compound & symmetry & case & method & result \\
\hline
Ta$_{3}$TiSi$_{8}$ & C222, no. 21 & -2.4% uniaxial strain along [010] & LAK & electronic DOS in a window of about ±0.4 eV centered on the Fermi energy 0.257 states/eV per atom; strain energy 9.040 meV/atom; σ$_{uniaxial}$ (tensile > 0) -8.744 GPa \\
GeZrO$_{3}$ & Pnma, no. 62 & - & HSE06@PBE & calculated band gap 3.32 eV \\